Calculated properties

Compound, Space group, System, Theory, Remark, Impurity–vacancy binding energy (positive if attractive) [eV]
MoP, "P-6m2, No. 187", "vacancy-assisted Ga migration, on P's site, paired with a vacancy of P", optB86b-vdW on r2SCAN geometries, not checked against measurements, 0.00
TaC, "Fm-3m, No. 225", "vacancy-assisted Ir migration, on C's site, paired with a vacancy of C", PBEsol on r2SCAN geometries, not checked against measurements, 0.13
VN, "P-6m2, No. 187", "vacancy-assisted Ag migration, on N's site, paired with a vacancy of N", PBEsol on r2SCAN geometries, not checked against measurements; the host rearranges differently round the pair and the lone vacancy, 0.97
TiSi, "Pnma, No. 62", "vacancy-assisted Ir migration, on Ti's site, paired with a vacancy of Ti, axes b < c < a", DFT-r2SCAN, not checked against measurements, 0.60
W2C, P-31m, "Mn migration by the vacancy mechanism, on W's site, paired with a vacancy of W", DFT-r2SCAN, not checked against measurements, 0.05
TiB2, "P6/mmm, No. 191", "vacancy-assisted K migration, on Ti's site, paired with a vacancy of Ti", PBEsol on r2SCAN geometries, not checked against measurements; may not be converged with the cell's size, -0.18
Ta2N, P-31m, "Zr migration by the vacancy mechanism, on Ta's site, paired with a vacancy of Ta", RPBE on r2SCAN geometries, not checked against measurements, 0.04
OsAl, "Pm-3m, No. 221", "vacancy-assisted Zn migration, on Os's site, paired with a vacancy of Os", DFT-r2SCAN, not checked against measurements, 0.29
Ta2C, "P-3m1, No. 164", "vacancy-assisted Hf migration, on Ta's site, paired with a vacancy of Ta", PBEsol on r2SCAN geometries, not checked against measurements, 0.26
NbSi2, "P6222, No. 180", "vacancy-assisted Y migration, on Nb's site, paired with a vacancy of Nb", PBEsol on r2SCAN geometries, not checked against measurements, 0.23
Ti2AlN, "P63/mmc, No. 194", "vacancy-assisted Ga migration, on Al's site, paired with a vacancy of Al", DFT-r2SCAN, not checked against measurements, 0.08
TiSi2, "Cmcm, No. 63", "vacancy-assisted Bi migration, on Si's site, paired with a vacancy of Si, axes a < c < b", PBEsol on r2SCAN geometries, not checked against measurements, 1.05
NbB2, "P6/mmm, No. 191", "vacancy-assisted W migration, on Nb's site, paired with a vacancy of Nb", DFT-r2SCAN, not checked against measurements; the ideal crystal is unstable in this method, 0.16
RhSi, Pnma, "K migration by the vacancy mechanism, on Si's site, paired with a vacancy of Si, axes b < a < c", RPBE on r2SCAN geometries, not checked against measurements; the host rearranges differently round the pair and the lone vacancy, 1.52
MoSi2, I4/mmm, "Co migration by the vacancy mechanism, on Mo's site, paired with a vacancy of Mo", optB86b-vdW on r2SCAN geometries, not checked against measurements; may not be converged with the cell's size, 0.17
CoSi2, "Fm-3m, No. 225", "vacancy-assisted Rh migration, on Co's site, paired with a vacancy of Co", DFT-r2SCAN, not checked against measurements, -0.01
TaSi2, "P6222, No. 180", "vacancy-assisted K migration, on Si's site, paired with a vacancy of Si", RPBE on r2SCAN geometries, not checked against measurements, 1.89
AuAl2, Fm-3m, "Ta migration by the vacancy mechanism, on Al's site, paired with a vacancy of Al", PBEsol on r2SCAN geometries, not checked against measurements, 0.36
Ni2Al3, P-3m1, "Hf migration by the vacancy mechanism, starting from Hf on Ni's site and a vacancy of Ni, whose lowest pair has Hf moved to Al's site", DFT-r2SCAN, not checked against measurements; may not be converged with the cell's size; the host rearranges differently round the pair and the lone vacancy, 1.84
Ti3SiC2, "P63/mmc, No. 194", "vacancy-assisted In migration, on Si's site, paired with a vacancy of Si", DFT-r2SCAN, not checked against measurements, -0.04
ZrSi2, "Cmcm, No. 63", "vacancy-assisted Pd migration, on Si's site, paired with a vacancy of Si, axes c < a < b", PBEsol on r2SCAN geometries, not checked against measurements, -0.25
Ru2Al3, "I4/mmm, No. 139", "vacancy-assisted Pt migration, on Ru's site, paired with a vacancy of Ru", DFT-r2SCAN, not checked against measurements, 0.20
HfC, "Fm-3m, No. 225", "vacancy-assisted Pt migration, on Hf's site, paired with a vacancy of Hf", RPBE on r2SCAN geometries, not checked against measurements, 2.14
Mo3Al, Pm-3n, "Pt migration by the vacancy mechanism, on Mo's site, paired with a vacancy of Mo", optB86b-vdW on r2SCAN geometries, not checked against measurements, 0.99
ZrC, "Fm-3m, No. 225", "vacancy-assisted Mn migration, on C's site, paired with a vacancy of C", RPBE on r2SCAN geometries, not checked against measurements, 0.34
Mo3Si, Pm-3n, "Ta migration by the vacancy mechanism, on Mo's site, paired with a vacancy of Mo", DFT-r2SCAN, not checked against measurements, 0.14
RhAl, Pm-3m, "Na migration by the vacancy mechanism, on Al's site, paired with a vacancy of Al", optB86b-vdW on r2SCAN geometries, not checked against measurements, -0.17
ZrB2, "P6/mmm, No. 191", "vacancy-assisted Cd migration, on Zr's site, paired with a vacancy of Zr", optB86b-vdW on r2SCAN geometries, not checked against measurements; may not be converged with the cell's size, -0.02
ScAl, "Pm-3m, No. 221", "vacancy-assisted W migration, starting from W on Sc's site and a vacancy of Sc, whose lowest pair has W moved to Al's site", RPBE on r2SCAN geometries, not checked against measurements; the host rearranges differently round the pair and the lone vacancy, 0.75
RuTi, "Pm-3m, No. 221", "vacancy-assisted Sn migration, on Ti's site, paired with a vacancy of Ti", optB86b-vdW on r2SCAN geometries, not checked against measurements, 0.05
TiC, "Fm-3m, No. 225", "vacancy-assisted Na migration, on Ti's site, paired with a vacancy of Ti", RPBE on r2SCAN geometries, not checked against measurements, 2.21
CuAl2, "I4/mcm, No. 140", "vacancy-assisted Ir migration, starting from Ir on Al's site and a vacancy of Al, whose lowest pair has Ir moved to Cu's site", RPBE on r2SCAN geometries, "not checked against measurements; a lower, disordered structure isn't counted; the host rearranges differently round the pair and the lone vacancy", 0.49